{"compound": "wurtzite CdSe", "system": "substitutional N on the Se site (N_Se)", "method": "r²SCAN+rVV10", "distance from the N atom to its nearest neighbour, Cd (charge 0) [Å]": 2.29, "displacement of the N atom from the lattice site (charge 0) [Å]": 0.04}